B1 InP by PET-OMAD-S (machine-learned potential) => enthalpy of formation 0.0 eV per atom; vs expt.: InP (F-43m): formation enthalpy -88.7 kJ/mol (298 K)
B4 MgSe by rSCAN => energy relative to the rock-salt phase -19.85 meV/atom
MgCdZnO3 (space group P3m1), -1% biaxial strain in the (11-20) plane by r2SCAN => average electron effective mass 0.24 m0
gamma-Si₃N₄ (space group Fd3̄m) by revPBE => average electron effective mass 0.38 m0; vs expt.: Si3N4 (amorphous): electron mass 0.5 m_e (film, approximate value)
SiO2 (space group P1), -2.4% biaxial strain in the (001) plane by PBEsol (remark: doubtful) => hole effective mass (harmonic mean over directions) 6.512 m0
rutile TiO₂ (space group P4₂/mnm), (001) in-plane biaxial strain of -1.5% by PBE => cell length a 4.576 Å, lattice parameter c 2.995 Å, D_calc 4.229 g/cc, nearest-neighbor distance averaged over all atoms 1.961 Å, shortest O–neighbor distance in the first coordination shell 1.961 Å, largest O–ligand distance in the first coordination shell 1.970 Å; vs expt.: unstrained TiO2 (rutile, P42/mnm): a = 4.58 Å, density 4.17 g/cm³
Ti3SSe5 (space group P3m1) by optB88-vdW => lowest zone-centre optic mode frequency (negative when imaginary) 20.16 1/cm
Hf2Zr3CN4 (space group R-3m), +1% biaxial strain in the (0001) plane by PET-MAD-S 1.6 (machine-learned potential) => V/N 12 Å³ per atom
scandium copper indium oxide ScCu₂InO₄ (space group P312) by HSE06 => calculated minimum direct energy gap 2.632 eV
yttrium scandium gallium nitride YScGaN₃ (space group Pm) by r2SCAN => D_calc 5.624 g/cc, nearest-neighbor distance averaged over all atoms 2.167 Å, cell length a 5.723 Å, cell parameter along the b axis 3.198 Å, lattice parameter c 7.941 Å, β (conventional cell) 93.71 deg
rutile GeO₂, +1.5% uniaxial deformation along [001], cell otherwise fixed by PBE => calculated energy band gap 1.4 eV; vs expt.: unstrained GeO2 (rutile, P42/mnm): band gap 4.68 eV
SnSi11 (space group Cm) by PBE (remark: doubtful) => average electron effective mass 0.27 m0